α-cristobalite SiO2(101) with 4.9 single silanols per nm², band of the bend of OH bonded to Si (mixed with the Si-O stretch of OH bonded to Si; motion of the slab's own bonds; one mode per cell) at the reacting site before the step O-H* + Hf(MeCp)2Me(OMe) → O-Hf(MeCp)2Me* + MeOH, 1.6 nm² cell by rev-vdW-DF2 (remark: such values missed their lab check in r2SCAN+rVV10) => band position (harmonic approximation) 974 cm⁻¹